- V$_{3}$Sc$_{2}$K$_{3}$O$_{12}$ in C2/c, no. 15: DFT (r2SCAN) cell volume per atom 14.3 A^3/atom